Computed values

Crystal	Space group	Theory	Result
P2S6Ti	Fdd2, orthorhombic	r2SCAN+rVV10 and r2SCAN	maximum longitudinal piezoelectric stress coefficient 0.23 C/m2; hydrostatic d coefficient magnitude 7.9 pC/N; highest thickness coupling coefficient k_t² 0.7 %; maximum clamped-film piezoelectric constant e_31,f 0.13 C/m2; largest energy harvesting figure of merit e_31,f²/ε 0.29 GPa
NSe2	P1	r2SCAN+rVV10 and r2SCAN	maximum longitudinal piezoelectric stress coefficient 0.10 C/m2; highest thickness coupling coefficient k_t² 0.8 %; maximum clamped-film piezoelectric constant e_31,f 0.06 C/m2; largest energy harvesting figure of merit e_31,f²/ε 0.09 GPa
O2SSr2TeZn2	P3m1, trigonal	DFT (r2SCAN)	maximum longitudinal piezoelectric stress coefficient 0.51 C/m2; largest longitudinal piezoelectric modulus d 6.9 pC/N; largest shear component of the piezoelectric strain tensor 13.7 pC/N; hydrostatic d coefficient magnitude 1.6 pC/N; highest longitudinal piezoelectric coefficient g 65.7 mV m/N; highest thickness coupling coefficient k_t² 2.4 %
AsCaPSrZn	Cmc21, orthorhombic	DFT (r2SCAN)	maximum longitudinal piezoelectric stress coefficient 1.10 C/m2; largest longitudinal piezoelectric modulus d 24.8 pC/N; largest shear component of the piezoelectric strain tensor 33.7 pC/N; hydrostatic d coefficient magnitude 7.5 pC/N; highest longitudinal piezoelectric coefficient g 130 mV m/N; highest thickness coupling coefficient k_t² 10.5 %
Sc2(SeO3)3·3H2O	R3c	DFT (r2SCAN)	maximum longitudinal piezoelectric stress coefficient 0.71 C/m2; largest longitudinal piezoelectric modulus d 14.0 pC/N; largest shear component of the piezoelectric strain tensor 14.2 pC/N; hydrostatic d coefficient magnitude 11.6 pC/N; highest longitudinal piezoelectric coefficient g 177 mV m/N; highest thickness coupling coefficient k_t² 11.6 %
B4Ga8O18	Cm, monoclinic	DFT (r2SCAN)	maximum longitudinal piezoelectric stress coefficient 0.44 C/m2; largest longitudinal piezoelectric modulus d 2.7 pC/N; largest shear component of the piezoelectric strain tensor 3.1 pC/N; hydrostatic d coefficient magnitude 1.2 pC/N; highest longitudinal piezoelectric coefficient g 36.7 mV m/N; highest thickness coupling coefficient k_t² 1.2 %
Zn2In2S5	P63mc	r2SCAN+rVV10 and r2SCAN	maximum longitudinal piezoelectric stress coefficient 1.09 C/m2; largest longitudinal piezoelectric modulus d 13.4 pC/N; largest shear component of the piezoelectric strain tensor 11.1 pC/N; hydrostatic d coefficient magnitude 9.0 pC/N; highest longitudinal piezoelectric coefficient g 105 mV m/N; highest thickness coupling coefficient k_t² 9.9 %
Co2O6PdRh	R3, rhombohedral	r2SCAN+U and HSE06	maximum longitudinal piezoelectric stress coefficient 0.51 C/m2; largest longitudinal piezoelectric modulus d 2.4 pC/N; largest shear component of the piezoelectric strain tensor 4.2 pC/N; hydrostatic d coefficient magnitude 0.4 pC/N; highest longitudinal piezoelectric coefficient g 20.6 mV m/N; highest thickness coupling coefficient k_t² 0.6 %
Au3Bi4Y3	I-43d, cubic	r2SCAN+rVV10 and r2SCAN	maximum longitudinal piezoelectric stress coefficient 0.90 C/m2; largest longitudinal piezoelectric modulus d 11.1 pC/N; largest shear component of the piezoelectric strain tensor 19.2 pC/N; hydrostatic d coefficient magnitude 0.0 pC/N; highest longitudinal piezoelectric coefficient g 31.8 mV m/N; highest thickness coupling coefficient k_t² 1.8 %
Ca2WO5	C2	DFT (r2SCAN)	maximum longitudinal piezoelectric stress coefficient 0.98 C/m2; largest longitudinal piezoelectric modulus d 19.0 pC/N; largest shear component of the piezoelectric strain tensor 22.4 pC/N; hydrostatic d coefficient magnitude 5.8 pC/N; highest longitudinal piezoelectric coefficient g 235 mV m/N; highest thickness coupling coefficient k_t² 13.4 %
Mg3Fe3(PO4)4	P1	r2SCAN+U and HSE06	maximum longitudinal piezoelectric stress coefficient 0.04 C/m2; largest longitudinal piezoelectric modulus d 0.5 pC/N; largest shear component of the piezoelectric strain tensor 1.6 pC/N; hydrostatic d coefficient magnitude 0.3 pC/N; highest longitudinal piezoelectric coefficient g 9.9 mV m/N; highest thickness coupling coefficient k_t² 0.0 %
GeSeTe3Zr	Cmc21, orthorhombic	r2SCAN+rVV10 and r2SCAN	maximum longitudinal piezoelectric stress coefficient 0.31 C/m2; largest longitudinal piezoelectric modulus d 9.2 pC/N; largest shear component of the piezoelectric strain tensor 16.8 pC/N; hydrostatic d coefficient magnitude 10.2 pC/N; highest longitudinal piezoelectric coefficient g 86.9 mV m/N; highest thickness coupling coefficient k_t² 1.8 %
AlPd2SbZr2	I-42d, tetragonal	DFT (r2SCAN)	maximum longitudinal piezoelectric stress coefficient 0.33 C/m2; largest longitudinal piezoelectric modulus d 2.4 pC/N; largest shear component of the piezoelectric strain tensor 4.4 pC/N; hydrostatic d coefficient magnitude 0.0 pC/N; highest longitudinal piezoelectric coefficient g 11.6 mV m/N; highest thickness coupling coefficient k_t² 0.2 %
AlBaN5O3Si4	Cmc21, orthorhombic	DFT (r2SCAN)	maximum longitudinal piezoelectric stress coefficient 0.66 C/m2; largest longitudinal piezoelectric modulus d 3.4 pC/N; largest shear component of the piezoelectric strain tensor 8.4 pC/N; hydrostatic d coefficient magnitude 0.2 pC/N; highest longitudinal piezoelectric coefficient g 21.3 mV m/N; highest thickness coupling coefficient k_t² 0.9 %
MgTe	R3m, rhombohedral	r2SCAN+rVV10 and r2SCAN	maximum longitudinal piezoelectric stress coefficient 0.24 C/m2; largest longitudinal piezoelectric modulus d 6.4 pC/N; largest shear component of the piezoelectric strain tensor 9.8 pC/N; hydrostatic d coefficient magnitude 0.1 pC/N; highest longitudinal piezoelectric coefficient g 95.0 mV m/N; highest thickness coupling coefficient k_t² 1.3 %
La2Ag2O2TeSe	P4mm	DFT (r2SCAN)	maximum longitudinal piezoelectric stress coefficient 0.10 C/m2; largest longitudinal piezoelectric modulus d 1.6 pC/N; largest shear component of the piezoelectric strain tensor 2.6 pC/N; hydrostatic d coefficient magnitude 0.8 pC/N; highest longitudinal piezoelectric coefficient g 10.6 mV m/N; highest thickness coupling coefficient k_t² 0.1 %
K3Na2LiTeO6	Cc	DFT (r2SCAN)	maximum longitudinal piezoelectric stress coefficient 0.73 C/m2; largest longitudinal piezoelectric modulus d 8.5 pC/N; largest shear component of the piezoelectric strain tensor 12.3 pC/N; hydrostatic d coefficient magnitude 3.5 pC/N; highest longitudinal piezoelectric coefficient g 69.8 mV m/N; maximum clamped-film piezoelectric constant e_31,f 0.53 C/m2
HfO4Sn	I41md, tetragonal	DFT (r2SCAN)	maximum longitudinal piezoelectric stress coefficient 0.14 C/m2; largest longitudinal piezoelectric modulus d 0.4 pC/N; largest shear component of the piezoelectric strain tensor 0.7 pC/N; hydrostatic d coefficient magnitude 0.1 pC/N; highest longitudinal piezoelectric coefficient g 3.2 mV m/N; highest thickness coupling coefficient k_t² 0.0 %
CH3NH3AsO2·H2O	P21, monoclinic	r2SCAN+rVV10 and r2SCAN	maximum longitudinal piezoelectric stress coefficient 0.10 C/m2; largest longitudinal piezoelectric modulus d 3.5 pC/N; hydrostatic d coefficient magnitude 1.9 pC/N; highest longitudinal piezoelectric coefficient g 63.6 mV m/N; highest thickness coupling coefficient k_t² 0.3 %; largest thickness-shear coupling k² 0.7 %
GaCr3TiSe8	R3m	r2SCAN and PBEsol+U	maximum longitudinal piezoelectric stress coefficient 0.16 C/m2; largest longitudinal piezoelectric modulus d 2.3 pC/N; largest shear component of the piezoelectric strain tensor 5.5 pC/N; hydrostatic d coefficient magnitude 0.3 pC/N; highest longitudinal piezoelectric coefficient g 16.9 mV m/N; highest thickness coupling coefficient k_t² 0.2 %
Ba2BiCa2OSb	I4mm, tetragonal	r2SCAN+rVV10 and r2SCAN	maximum longitudinal piezoelectric stress coefficient 0.16 C/m2; largest longitudinal piezoelectric modulus d 2.6 pC/N; largest shear component of the piezoelectric strain tensor 2.6 pC/N; hydrostatic d coefficient magnitude 0.8 pC/N; highest longitudinal piezoelectric coefficient g 14.3 mV m/N; highest thickness coupling coefficient k_t² 0.2 %
BaGeO6Te	P312, trigonal	DFT (r2SCAN)	maximum longitudinal piezoelectric stress coefficient 0.09 C/m2; largest longitudinal piezoelectric modulus d 1.0 pC/N; largest shear component of the piezoelectric strain tensor 3.0 pC/N; hydrostatic d coefficient magnitude 0.0 pC/N; highest longitudinal piezoelectric coefficient g 10.9 mV m/N; highest thickness coupling coefficient k_t² 0.0 %
CrK3O4	Fmm2, orthorhombic	r2SCAN+U and HSE06	maximum longitudinal piezoelectric stress coefficient 0.45 C/m2; largest longitudinal piezoelectric modulus d 9.4 pC/N; largest shear component of the piezoelectric strain tensor 18.2 pC/N; hydrostatic d coefficient magnitude 11.8 pC/N; highest longitudinal piezoelectric coefficient g 132 mV m/N; highest thickness coupling coefficient k_t² 5.4 %
Cu2GeS3	Cmc21, orthorhombic	DFT (r2SCAN)	maximum longitudinal piezoelectric stress coefficient 0.17 C/m2; largest longitudinal piezoelectric modulus d 1.0 pC/N; largest shear component of the piezoelectric strain tensor 3.7 pC/N; hydrostatic d coefficient magnitude 1.6 pC/N; highest longitudinal piezoelectric coefficient g 8.9 mV m/N; highest thickness coupling coefficient k_t² 0.1 %